detailed balance with unit sticking on RPBE//rev-vdW-DF2 run on Al(CH2CHCH2)I2 adsorbed on the (10-11) facet of Ni2Al3 with Al as the terminating layer (remark: the same calculation in rev-vdW-DF2 missed its lab check on binding energies) finished: base-10 logarithm of the desorption rate constant in s⁻¹ at 200 °C = -1.2, base-10 logarithm of the desorption rate constant in s⁻¹ at 300 °C = 2.4, base-10 logarithm of the desorption rate constant in s⁻¹ at 400 °C = 4.9
detailed balance with unit sticking on RPBE//rev-vdW-DF2 run on RuF5 on the Al/Ru-terminated (110) surface of RuAl (remark: the same calculation in rev-vdW-DF2 missed its lab check on binding energies) finished: base-10 logarithm of the desorption rate constant in s⁻¹ at 200 °C = -22.0, base-10 logarithm of the desorption rate constant in s⁻¹ at 300 °C = -15.0, base-10 logarithm of the desorption rate constant in s⁻¹ at 400 °C = -10.2
detailed balance with unit sticking on optB88-vdW//rev-vdW-DF2 run on CH3CH2CH3 adsorbed on Co/Si-terminated CoSi2(110) (remark: the same calculation in rev-vdW-DF2 missed its lab check on binding energies) finished: base-10 logarithm of the desorption rate constant in s⁻¹ at 200 °C = 10.8, base-10 logarithm of the desorption rate constant in s⁻¹ at 300 °C = 11.5, base-10 logarithm of the desorption rate constant in s⁻¹ at 400 °C = 12.0
detailed balance with unit sticking on optB88-vdW//rev-vdW-DF2 run on Rh(hfac)(CO)2 on the Rh(100) surface, hfac: hexafluoroacetylacetonate (remark: the same calculation in rev-vdW-DF2 missed its lab check on binding energies) finished: base-10 logarithm of the desorption rate constant in s⁻¹ at 200 °C = -25.7, base-10 logarithm of the desorption rate constant in s⁻¹ at 300 °C = -17.8, base-10 logarithm of the desorption rate constant in s⁻¹ at 400 °C = -12.3